When NbWO4F2 (space group P4/mmm, No. 123) is calculated with optB86b-vdW, the magnetic moment per atom is 0.00 Bohr magnetons per atom.
We ran r2SCAN+U on NiMn(CO3)2 (space group R-3) and found that its magnetic moment per atom is 0.30 Bohr magnetons per atom.
We ran r2SCAN+U on Sr2CuNiO4 (space group Amm2, No. 38) and found that its magnetic moment per atom is 0.00 Bohr magnetons per atom.
When Cu2CdTiTe4 (space group I-42m) is calculated with r2SCANh, the magnetic moment per atom is 0.00 Bohr magnetons per atom.
When Au3Sn2Sb (space group P6_3/mmc, No. 194) is calculated with r2SCAN+rVV10, the magnetic moment per atom is 0.00 Bohr magnetons per atom.
When Rb2GeBr6 (space group Fm-3m) is calculated with r2SCAN+rVV10, the magnetic moment per atom is 0.00 Bohr magnetons per atom.
When Ni6GeSiB (space group P-6) is calculated with r²SCAN, the magnetic moment per atom is 0.00 Bohr magnetons per atom.
We ran r²SCAN on Fe3Ni (space group P4/mmm) and found that its magnetic moment per atom is 2.32 Bohr magnetons per atom.